Simulation summary

crystal & space group & system & method & remark & surface energy [J/m2] \\
\hline
trigonal SnPb$_5$S$_4$Se$_2$ (10$\bar{1}$0) surface & P$\bar{3}$m1 & 10.9 Å film & SOGGA & doubtful: it includes the strain energy of another functional's geometry & 0.44 \\